First-principles data

Compound & Symmetry & System & Functional & Remark & Result \\
\hline
D019 MoCo3 & - & Re on the Mo site (Re_Mo), 16.7% Re & GGA-PBEsol & - & DOS near EF (about ±0.4 eV) 0.941 states/eV per atom; spin polarisation of the electronic states near the Fermi level 0.05 %; net spin magnetisation per cell 4.535 μB; maximum local spin moment 0.313 μB \\
Cu6Ru6Nb3Ir & P3m1 & - & PET-OMat-S (machine-learned potential) & - & transverse sound velocity vt of the polycrystalline aggregate 2.651 km/s; Debye temperature (elastic) 365.8 K \\
MgMnVP2O8F2 & P-1, no. 2 & neutral O monovacancy (v_O) (site 3 of 4), 30-atom cell, from the pure elements & SOGGA & doubtful: it includes the strain energy of another functional's geometry & ΔEf 4.43 eV \\
Sc2HfZr4Ti & P4/mmm & neutral Sc vacancy (next to 4 Hf and 8 Zr), 32-atom cell, from the pure elements & r²SCAN & - & ΔEf 2.37 eV \\
RuCo4Al5 & - & (101)-oriented film, about 11 Å thick ({510} on the underlying cubic axes), with Cu for the outermost Al & GGA-PBEsol & - & computed electronic band gap 0.00 eV \\
LaNiAl & P2_1/c, no. 14 & Zn on the Al site (Zn_Al), 1 in 8 & r²SCAN & - & substitutional energy 0.59 eV \\
pseudowollastonite-type SrSiO3 & - & - & HISS & - & computed largest Eg near the Fermi energy 7.364 eV; computed energy separation between the highest filled and lowest empty states 7.364 eV \\
BiNbO4 & P-1 & - & r2SCAN+rVV10 & doubtful: it includes the strain energy of another functional's geometry & formation energy from the elements -2.34 eV per atom \\
Sc5Cu5O13 & P1, no. 1 & Ag on the Cu site (Ag_Cu) (site 5 of 5), 1 in 10 & r²SCAN & - & net spin magnetisation per cell 4 μB; maximum local spin moment 0.601 μB \\
HfZrTa2Se8 & - & neutral Se vacancy (next to 2 Hf and 1 Ta) in a sheet, 36-atom cell & r²SCAN & doubtful & work function φ 5.11 eV \\
KLi2AsBr6 & R-3, no. 148 & (10-10) face, 7.7 Å film & GGA-PBEsol & - & EA 5.05 eV \\
Sc3Ru2Pt & P-3m1, no. 164 & neutral Pt monovacancy (V_Pt), 36-atom cell & r2SCAN-L & - & DOS near EF (about ±0.4 eV) 0.507 states/eV per atom \\